{"compound": "NaCaTa2O6", "space_group": "Cmmm", "method": "r²SCAN+rVV10", "magnetic moment [μB/atom]": 0.00}
{"compound": "Na3TmHg2Pb2", "space_group": "Pn-3m", "method": "DFT (PBEsol)", "mean linear thermal expansion at 300 K in the full quasi-harmonic approximation by PBEsol [10⁻⁶/K]": 29.0, "share of the positive part of the expansion at 300 K that modes with a negative Grüneisen parameter cancel, by PBEsol [%]": 0.0, "adiabatic warming under pressure at 300 K by PBEsol [K/GPa]": 13.3}